Calculated properties

Q: What does r2SCAN+SOC give for strontium-site potassium (K(Sr)) in Ba₂SrTaO₆ (space group P2₁/c, #14) (1 in every 4 substituted)?
A: The electronic density of states near the Fermi level (within about 0.4 eV) is 1.051 states/eV per atom.

Task: estimate the vdW-DF result for the neutral indium vacancy (V(In)) in Ca₄Au₅In (space group P4/mmm, #123) (supercell size: 40 atoms).
Answer: electronic density of states near the Fermi level (within about 0.4 eV) 0.537 states/eV per atom

Q: What does r2SCAN+SOC give for a sheet of Hf2Ti2Se7Te?
A: The electronic density of states near the Fermi level (within about 0.4 eV) is 0.292 states/eV per atom.

Q: What does mBEEF give for Cl substituting for O (site 3 of 3) in Ru2O5 (space group C2/c) (1 in 20)?
A: The electronic density of states near the Fermi level (within about 0.4 eV) is 0.630 states/eV per atom.

Q: What does DFT (r2SCAN) give for Pd5PtPb14 (space group I4mm)?
A: The electronic density of states near the Fermi level (within about 0.4 eV) is 0.482 states/eV per atom.

Q: What does DFT (PBEsol) give for platinum-site vanadium in Cr3Si-type Ti₃Pt (1 in every 8 substituted)?
A: The electronic density of states near the Fermi level (within about 0.4 eV) is 1.288 states/eV per atom.

Task: estimate the BEEF-vdW result for bcc Ta.
Answer: electronic density of states near the Fermi level (within about 0.4 eV) 1.349 states/eV per atom

Task: estimate the r2SCAN+SOC result for magnesium-site lead (Pb(Mg)) in MgTi₂Sn (space group P4/mmm, #123) (12.5% Pb-doped).
Answer: electronic density of states near the Fermi level (within about 0.4 eV) 0.870 states/eV per atom

Task: estimate the rVV10 result for TaNi₂Te₂ (space group Pnma, #62).
Answer: electronic density of states near the Fermi level (within about 0.4 eV) 0.546 states/eV per atom

Q: What does hybrid DFT (HSE06) give for silver-site zinc (Zn(Ag)) in Ru₆CoAg (space group P4/mmm, #123) (1 in every 4 substituted)?
A: The electronic density of states near the Fermi level (within about 0.4 eV) is 0.851 states/eV per atom.

Q: What does DFT (PBEsol) give for vanadium-site niobium (Nb(V)) in A15 V₃Pt (space group Pm3̄n, #223) (1 in every 24 substituted)?
A: The electronic density of states near the Fermi level (within about 0.4 eV) is 1.226 states/eV per atom.

Task: estimate the DFT (r2SCAN) result for palladium-site silver (Ag(Pd)) (11-fold site) in hexagonal Pd₂Ge (space group P6̄2m, #189) (16.7% Ag-doped).
Answer: electronic density of states near the Fermi level (within about 0.4 eV) 0.197 states/eV per atom

Task: estimate the DFT (PBEsol) result for the neutral molybdenum vacancy (V(Mo)) in TiMoGe₄ (space group C2/m, #12) (supercell size: 36 atoms).
Answer: electronic density of states near the Fermi level (within about 0.4 eV) 0.485 states/eV per atom

Q: What does hybrid DFT (HSE06) give for Nb₈CuRh₇ (space group Fmmm, #69) (dopants on nearby sites)?
A: The electronic density of states near the Fermi level (within about 0.4 eV) is 0.680 states/eV per atom.

Task: estimate the DFT (PBEsol) result for copper-site silver (Ag(Cu)) in Cu₃Ge (space group P6₃/mmc, #194) (1 in every 18 substituted).
Answer: electronic density of states near the Fermi level (within about 0.4 eV) 0.272 states/eV per atom

Task: estimate the DFT (PBEsol) result for the neutral titanium vacancy (V(Ti)) (next to 4 Mo, 4 Pt and 6 Ti) in Ti₃Mo₂Pt (space group P4/mmm, #123) (supercell size: 24 atoms).
Answer: electronic density of states near the Fermi level (within about 0.4 eV) 1.045 states/eV per atom

Q: What does hybrid DFT (HSE06) give for tantalum-site iridium (Ir(Ta)) in anti-CdI2-type Ta₂C (5.56% Ir-doped)?
A: The electronic density of states near the Fermi level (within about 0.4 eV) is 0.243 states/eV per atom.

Task: estimate the hybrid DFT (HSE06) result for a neutral C interstitial in Cu2Ni3Ge2 (space group R-3m) (28-atom cell).
Answer: electronic density of states near the Fermi level (within about 0.4 eV) 0.276 states/eV per atom

Q: What does DFT-LDA give for vanadium-site manganese (Mn(V)) in V₂PdAuS₄ (space group P3̄m1, #164) (1 in every 8 substituted)?
A: The electronic density of states near the Fermi level (within about 0.4 eV) is 0.457 states/eV per atom.

Task: estimate the DFT-LDA result for titanium-site tantalum (Ta(Ti)) in Hf₂Nb₂TiC₅ (space group R3m, #160) (1 in every 4 substituted).
Answer: electronic density of states near the Fermi level (within about 0.4 eV) 0.294 states/eV per atom

Task: estimate the BEEF-vdW result for indium-site cadmium (Cd(In)) in LaNi₂In (space group Pmma, #51) (1 in every 8 substituted).
Answer: electronic density of states near the Fermi level (within about 0.4 eV) 0.683 states/eV per atom

Task: estimate the hybrid DFT (HSE06) result for arsenic-site silicon (Si(As)) (5-fold site) in HfZrGe₂As₂ (space group P4mm, #99) (1 in every 8 substituted).
Answer: electronic density of states near the Fermi level (within about 0.4 eV) 0.269 states/eV per atom

Q: What does DFT (PBEsol) give for Co4PdPt3 (space group Cm)?
A: The electronic density of states near the Fermi level (within about 0.4 eV) is 1.033 states/eV per atom, the near-EF spin polarization is -64.33 % and the largest local magnetic moment (spin contribution) is 1.908 Bohr magnetons.

Task: estimate the DFT (r2SCAN) result for AlCu3 (space group Pmmn).
Answer: electronic density of states near the Fermi level (within about 0.4 eV) 0.277 states/eV per atom